{"formula": "C dangling bond (backed by three C, a C on a Si site of the top layer) with added NH2 near the interface of SiO2 on the polar faces of 4H-SiC (model 4)", "case": "1.1 Å from the SiO2/4H-SiC(0001) Si-face interface (interface 1), on the 4H-SiC side", "xc": "HSE06", "remark": "one site in one model; one charge is only metastable; a lower structure may be missing; the defect moves or rebonds away from this site; a broken-symmetry spin state; its depth differs with its charge; this method missed its lab check", "(+2/+1) charge transition level above the VBM of 4H-SiC [eV]": -0.55}